Simulation summary

1. Li2GaAl3O4N2 (space group Pmc21): r²SCAN+rVV10 bulk modulus B 129 GPa
2. B33 TiNi: r2SCAN modulus of rigidity 44 GPa, Young's modulus 122 GPa; vs expt.: TiNi (austenite, Pm-3m): Young's modulus 83 GPa (approximate); TiNi (phase not stated): shear modulus 27 GPa (parent (austenite) phase)